Formula & Symmetry & Method & Remark & Alloy formation enthalpy from the I4/mmm parent compounds Ti$_8$In and Mn$_8$In [meV atom⁻¹] \\
\hline
TiMn7In & Imm2 & BEEF-vdW & doubtful: it includes the strain energy of another functional's geometry & -86.45 \\